With HSE, we obtain for a neutral Al-on-Y antisite (Al_{Y}) in YScAlN₃ (P3m1) (simulation box of 24 atoms) a calculated widest band gap in the vicinity of the Fermi level of 1.700 eV and a calculated E_LUMO − E_HOMO of 1.700 eV.